Computed values

We ran r²SCAN+D3(BJ) on trigonal Nb₂ZrSe₄Te₂ in P3̄m1, No. 164 and found that its formation energy is -0.99 eV/atom.
When tetragonal ZrAu₄ in I4/m, No. 87 is calculated with DFT (PBEsol), the formation energy is -0.47 eV/atom.
We ran hybrid DFT (HSE06) on tetragonal TiTaRu₂Si₄ in P4mm, No. 99 (remark: doubtful: it includes the strain energy of another functional's geometry) and found that its formation energy is -0.48 eV/atom.
When rhombohedral BaBi₂ZrO₆ in R3, No. 146 is calculated with DFT (PBEsol), the formation energy is -2.25 eV/atom.